First-principles data

Within DFT (PBEsol), a rubidium dopant on a potassium site (site 2 of 2) in K$_2$NaNbO$_4$ in I$\bar{4}$ (1 of 10 replaced) is found to have a ΔE$_{sub}$ of -0.10 eV.
A sulfur dopant on an oxygen site (site 2 of 3) in HfTi$_3$O$_8$ in Immm (1 of 32 replaced) was studied in SevenNet-0 (machine-learned potential), where its ΔE$_{sub}$ equals 4.16 eV.
An antimony dopant on an arsenic site in Sc$_4$GeAsTe$_2$ in P2/m (1 of 4 replaced) was studied in DFT-LDA (remark: doubtful: it includes the strain energy of another functional's geometry), where its ΔE$_{sub}$ equals 1.09 eV.
A copper dopant on a tantalum site in TaB$_2$ in P$\bar{3}$m1 (1 of 18 replaced) was studied in optB88-vdW (remark: doubtful: it includes the strain energy of another functional's geometry), where its ΔE$_{sub}$ equals 2.04 eV.